At the r²SCAN level, strontium hexafluorozirconate (SrZrF₆) in Cmme shows a total magnetic moment per atom of 0.00 Bohr magnetons per atom.
At the r2SCAN+rVV10 level, beta-GeS2 in P21/c shows a total magnetic moment per atom of 0.00 Bohr magnetons per atom.
According to r2SCAN+U+rVV10, BiCu₃Co₄O₁₂ in Im3̄ has a total magnetic moment per atom of 0.00 Bohr magnetons per atom.
At the r2SCAN+U level, Cu₁₁Mn₁₃O₃₂ in R3 shows a total magnetic moment per atom of 0.50 Bohr magnetons per atom.